1. rhombohedral Ca2 Hf7 O16 (R-3), p-type transport: HSE06+SOC S (600 K, doping 1e+18 cm⁻³) 730 uV/K, S (600 K, doping 1e+19 cm⁻³) 532 uV/K, S (600 K, doping 1e+20 cm⁻³) 334 uV/K, S (600 K, doping 1e+21 cm⁻³) 139 uV/K
2. monoclinic La2 Mg1 O6 Sn1 (P21/c), electrons as charge carriers: r2SCAN+SOC S (600 K, doping 1e+18 cm⁻³) -533 uV/K, S (600 K, doping 1e+19 cm⁻³) -337 uV/K, S (600 K, doping 1e+20 cm⁻³) -155 uV/K, S (600 K, doping 1e+21 cm⁻³) -31 uV/K
3. monoclinic F6 Hf1 Sr1 (P21/c), p-type transport: HSE06+SOC (remark: The holes are so heavy that they may hop rather than move in bands, which the calculation assumes) S (600 K, doping 1e+18 cm⁻³) 884 uV/K, S (600 K, doping 1e+19 cm⁻³) 686 uV/K, S (600 K, doping 1e+20 cm⁻³) 488 uV/K, S (600 K, doping 1e+21 cm⁻³) 290 uV/K
4. monoclinic Er1 F1 Na1 O4 P1 (C2/m), electrons as charge carriers: hybrid DFT (HSE06) S (600 K, doping 1e+18 cm⁻³) -492 uV/K, S (600 K, doping 1e+19 cm⁻³) -297 uV/K, S (600 K, doping 1e+20 cm⁻³) -123 uV/K
5. rhombohedral Mg2 Nb1 O6 Sc1 (R3), p-type transport: HSE06+SOC S (600 K, doping 1e+18 cm⁻³) 790 uV/K, S (600 K, doping 1e+19 cm⁻³) 592 uV/K, S (600 K, doping 1e+20 cm⁻³) 395 uV/K, S (600 K, doping 1e+21 cm⁻³) 212 uV/K
6. orthorhombic As1 Ba1 In1 O1 (Pmc21), electrons as charge carriers: r2SCAN+SOC (remark: The undoped crystal's own electrons and holes change the coefficient by 10 μV/K or more up to 10¹⁸ per cm³ at 900 K, and the second set's often at heavier doping and lower temperature too. Those values hang on the gap, and on giving electrons and holes the same relaxation time. r2SCAN usually makes a gap too narrow. HSE06 gives these bands a gap of 1.08 eV) S (600 K, doping 1e+18 cm⁻³) -440 uV/K, S (600 K, doping 1e+19 cm⁻³) -251 uV/K, S (600 K, doping 1e+20 cm⁻³) -96 uV/K
7. trigonal Ca3 S2 Se1 (P-3m1), electrons as charge carriers: r2SCAN+SOC S (600 K, doping 1e+18 cm⁻³) -591 uV/K, S (600 K, doping 1e+19 cm⁻³) -394 uV/K, S (600 K, doping 1e+20 cm⁻³) -204 uV/K, S (600 K, doping 1e+21 cm⁻³) -65 uV/K
8. monoclinic Ba2 N1 Sb1 Zn1 (P21/m), electrons as charge carriers: r2SCAN+SOC (remark: The undoped crystal's own electrons and holes change the coefficient by 10 μV/K or more up to 10¹⁸ per cm³ at 600 K and up to 10¹⁹ at 900 K, and the second set's often at heavier doping and lower temperature too. Those values, of which some even have their sign reversed, hang on the gap, and on giving electrons and holes the same relaxation time. r2SCAN usually makes a gap too narrow. HSE06 gives these bands a gap of 0.96 eV) S (600 K, doping 1e+18 cm⁻³) -439 uV/K, S (600 K, doping 1e+19 cm⁻³) -459 uV/K, S (600 K, doping 1e+20 cm⁻³) -265 uV/K, S (600 K, doping 1e+21 cm⁻³) -94 uV/K
9. trigonal Al3 Ca3 O14 Si2 Ta1 (P321), electrons as charge carriers: r2SCAN+SOC (remark: The electrons are so heavy that they may hop rather than move in bands, which the calculation assumes) S (600 K, doping 1e+18 cm⁻³) -794 uV/K, S (600 K, doping 1e+19 cm⁻³) -596 uV/K, S (600 K, doping 1e+20 cm⁻³) -397 uV/K, S (600 K, doping 1e+21 cm⁻³) -192 uV/K
10. orthorhombic Be1 Cs1 F3 (Pnma), electrons as charge carriers: HSE06+SOC S (600 K, doping 1e+18 cm⁻³) -500 uV/K, S (600 K, doping 1e+19 cm⁻³) -305 uV/K, S (600 K, doping 1e+20 cm⁻³) -131 uV/K
11. monoclinic RbVO2(SO4)·3H2O (P21), electrons as charge carriers: r2SCAN+SOC (remark: The electrons are so heavy that they may hop rather than move in bands, which the calculation assumes) S (600 K, doping 1e+18 cm⁻³) -794 uV/K, S (600 K, doping 1e+19 cm⁻³) -595 uV/K, S (600 K, doping 1e+20 cm⁻³) -396 uV/K, S (600 K, doping 1e+21 cm⁻³) -192 uV/K
12. hexagonal Dy1 Pd1 Sb1 (P63mc), electrons as charge carriers: hybrid DFT (HSE06) S (600 K, doping 1e+18 cm⁻³) -5 uV/K, S (600 K, doping 1e+19 cm⁻³) -7 uV/K, S (600 K, doping 1e+20 cm⁻³) -27 uV/K, S (600 K, doping 1e+21 cm⁻³) -74 uV/K
13. tetragonal S1 Se2 Te1 Zn4 (I-42m), p-type transport: r2SCAN+SOC S (600 K, doping 1e+18 cm⁻³) 602 uV/K, S (600 K, doping 1e+19 cm⁻³) 406 uV/K, S (600 K, doping 1e+20 cm⁻³) 224 uV/K, S (600 K, doping 1e+21 cm⁻³) 91 uV/K
14. monoclinic Be1 Se2 Zn1 (Cm), p-type transport: HSE06+SOC S (600 K, doping 1e+18 cm⁻³) 565 uV/K, S (600 K, doping 1e+19 cm⁻³) 370 uV/K, S (600 K, doping 1e+20 cm⁻³) 198 uV/K, S (600 K, doping 1e+21 cm⁻³) 85 uV/K
15. BaBiO2(NO3) (Cm), electrons: r2SCAN+SOC S (600 K, doping 1e+18 cm⁻³) -726 uV/K, S (600 K, doping 1e+19 cm⁻³) -527 uV/K, S (600 K, doping 1e+20 cm⁻³) -329 uV/K, S (600 K, doping 1e+21 cm⁻³) -130 uV/K
16. orthorhombic Mg3 Nb2 O8 (Cmce), p-type transport: HSE06+SOC (remark: The holes are so heavy that they may hop rather than move in bands, which the calculation assumes) S (600 K, doping 1e+18 cm⁻³) 790 uV/K, S (600 K, doping 1e+19 cm⁻³) 592 uV/K, S (600 K, doping 1e+20 cm⁻³) 394 uV/K, S (600 K, doping 1e+21 cm⁻³) 196 uV/K